DFT results

1. Ta2LuYO8 (P2, #3): r2SCAN0 (remark: doubtful: it includes the strain energy of another functional's geometry) alloy formation enthalpy from the P2/c parent compounds YTaO4 and LuTaO4 0.069 meV atom⁻¹